Calculated properties

At the DFT-PBEsol level, Ti6O in P-31m, No. 162 (+2% uniaxial strain along [11-20]) shows a density of states within about 0.2 eV of the Fermi level of 0.779 states/eV per atom, an energy relative to the unstrained cell of 2.935 meV/atom and a uniaxial stress, positive in tension of 3.176 GPa.
According to vdW-DF3-opt1, BaCuAs in P63/mmc has a density of states within about 0.2 eV of the Fermi level of 0.117 states/eV per atom.
According to DFT-HSE06, InNi2La in R-3m, No. 166 has a density of states within about 0.2 eV of the Fermi level of 0.513 states/eV per atom and a mean Fermi velocity of 5.442 10⁵ m/s.
According to DFT-HSE06, platinum silicide in P4/nmm, No. 129 has a density of states within about 0.2 eV of the Fermi level of 0.097 states/eV per atom.
At the DFT-r2SCAN level, Ta3Ti in Immm, No. 71 (at 8 GPa) shows a density of states within about 0.2 eV of the Fermi level of 1.504 states/eV per atom and a mean Fermi velocity of 3.640 10⁵ m/s.
According to optB88-vdW, Ag4HfY in Cmmm, No. 65 has a density of states within about 0.2 eV of the Fermi level of 0.401 states/eV per atom.
According to DFT (LDA), Sc3SnO in Pm-3m (on the lattice of La3SnO) has a density of states within about 0.2 eV of the Fermi level of 1.560 states/eV per atom.
At the LAK level, Ga2Ag2S3Te in P3m1, No. 156 (on the lattice of In2Ga2S3Te) shows a density of states within about 0.2 eV of the Fermi level of 0.402 states/eV per atom.
According to rMS-RPBEl, L10 IrTa has a density of states within about 0.2 eV of the Fermi level of 0.713 states/eV per atom and a mean Fermi velocity of 6.532 10⁵ m/s.
At the DFT-PBEsol level, ZnAgSrGe2 in I-4m2, No. 119 shows a density of states within about 0.2 eV of the Fermi level of 0.227 states/eV per atom, a shear modulus (Hill average) of 38.74 GPa, a Young's modulus (Hill average) of 97.67 GPa, an elastic constant C11 of 125.3 GPa, an elastic constant C12 of 28.84 GPa and an elastic constant C13 of 45.33 GPa.
According to HSE06+D3(BJ), tantalum diselenide in R-3m, No. 166 (+3% biaxial strain in the (0001) plane, other dimensions held) has a density of states within about 0.2 eV of the Fermi level of 0.482 states/eV per atom, a mean Fermi velocity of 5.704 10⁵ m/s, an energy relative to the unstrained cell of 20.08 meV/atom and a mean in-plane stress, positive in tension of 5.016 GPa.
According to DFT-r2SCAN, Ta3Mn2Fe in P4/mmm (on the lattice of V3Mn2Fe) has a density of states within about 0.2 eV of the Fermi level of 0.495 states/eV per atom, a spin polarisation near the Fermi level of 54.74 % and a largest spin moment on one atom of 1.238 μB.
At the DFT-PBEsol level, SnIn2Ni3 in P6/mmm, No. 191 shows a density of states within about 0.2 eV of the Fermi level of 0.556 states/eV per atom, a shear modulus (Hill average) of 55.42 GPa, a Young's modulus (Hill average) of 144.8 GPa, an elastic constant C11 of 209.7 GPa, an elastic constant C12 of 113.2 GPa and an elastic constant C13 of 63.72 GPa.
According to DFT-PBEsol, Al3AgY3Ge2 in P-62m, No. 189 has a density of states within about 0.2 eV of the Fermi level of 0.450 states/eV per atom, a shear modulus (Hill average) of 51.41 GPa, a Young's modulus (Hill average) of 129.2 GPa, an elastic constant C11 of 135.7 GPa, an elastic constant C12 of 64.07 GPa and an elastic constant C13 of 58.29 GPa.
According to r²SCAN+SOC, AlLaCa2N in P4/mmm, No. 123 has a density of states within about 0.2 eV of the Fermi level of 0.933 states/eV per atom.
According to DFT (LDA), SnCoO2 in P63/mmc, No. 194 (on the lattice of CrSnO2) has a density of states within about 0.2 eV of the Fermi level of 0.275 states/eV per atom.
According to DFT (LDA), SiGe4C in P3m1, No. 156 (+2.25% uniaxial strain along [1-100], other dimensions held) has a density of states within about 0.2 eV of the Fermi level of 0.072 states/eV per atom, an energy relative to the unstrained cell of 4.649 meV/atom and a uniaxial stress, positive in tension of 3.638 GPa.
At the DFT-r2SCAN level, SnV2 in I4/mmm, No. 139 shows a density of states within about 0.2 eV of the Fermi level of 0.636 states/eV per atom and a mean Fermi velocity of 3.376 10⁵ m/s.
At the DFT-r2SCAN level, Al4Ga2AuLa in P4/mmm, No. 123 shows a density of states within about 0.2 eV of the Fermi level of 0.213 states/eV per atom.
At the vdW-DF2 level, FeB-type TiSi in Pnma shows a density of states within about 0.2 eV of the Fermi level of 0.356 states/eV per atom.
According to rSCAN, Co2Pd3Mg in P-3m1, No. 164 has a density of states within about 0.2 eV of the Fermi level of 0.660 states/eV per atom, a spin polarisation near the Fermi level of -69.05 % and a largest spin moment on one atom of 2.184 μB.
According to AM05, tellurium in Pm-3m, No. 221 has a density of states within about 0.2 eV of the Fermi level of 0.555 states/eV per atom, a mean Fermi velocity of 15.93 10⁵ m/s, a Drude plasma energy (mean over directions) of 10.96 eV and a resistivity times mean free path, ρλ (mean over directions) of 6.530 10⁻¹⁶ Ω m².
According to DFT-PBEsol, CoLi2Sr2O2S2 in I4/mmm, No. 139 has a density of states within about 0.2 eV of the Fermi level of 0.300 states/eV per atom, a spin polarisation near the Fermi level of -70.02 % and a largest spin moment on one atom of 1.623 μB.
According to DFT (LDA), GaAgAu2 in I4/mmm, No. 139 has a density of states within about 0.2 eV of the Fermi level of 0.355 states/eV per atom and a mean Fermi velocity of 9.831 10⁵ m/s.
At the WC level, MoTiSi2 in C2/m, No. 12 (on the lattice of TiNbSi2) shows a density of states within about 0.2 eV of the Fermi level of 0.696 states/eV per atom and a mean Fermi velocity of 4.447 10⁵ m/s.
According to r²SCAN+SOC, ZnHg2Cu3 in P-3m1 has a density of states within about 0.2 eV of the Fermi level of 0.229 states/eV per atom.
At the DFT (LDA) level, HfCu2Na2Te4 in C2/m, No. 12 shows a density of states within about 0.2 eV of the Fermi level of 0.116 states/eV per atom.
At the DFT-PBEsol level, In4PN2Sb in P-4m2, No. 115 shows a density of states within about 0.2 eV of the Fermi level of 0.258 states/eV per atom.
At the LDA+SOC level, GaMnGe in P4/nmm, No. 129 shows a density of states within about 0.2 eV of the Fermi level of 0.718 states/eV per atom, a largest spin moment on one atom of 2.080 μB and a largest orbital moment on one atom, in size of 0.029 μB. In experiments on it, the ordered moment is 1.66 μB (Cu2Sb type, for Mn, M(I) site).
At the MS2 level, hcp iridium shows a density of states within about 0.2 eV of the Fermi level of 1.173 states/eV per atom.
At the DFT-PBEsol level, GaCu2Zn4 in I4/mmm, No. 139 shows a density of states within about 0.2 eV of the Fermi level of 0.267 states/eV per atom.
At the DFT-r2SCAN level, GaIn2N2As in P3m1, No. 156 (+3% shear strain between [1-100] and [11-20]) shows a density of states within about 0.2 eV of the Fermi level of 0.075 states/eV per atom, an energy relative to the unstrained cell of 2.451 meV/atom and a shear stress of 1.565 GPa.